- LaAcNb₂O₈ [I4̄]: r²SCAN shifted to the HSE06 gap refractive index at 589 nm (across c) 2.09, refractive index at 589 nm (along c) 2.03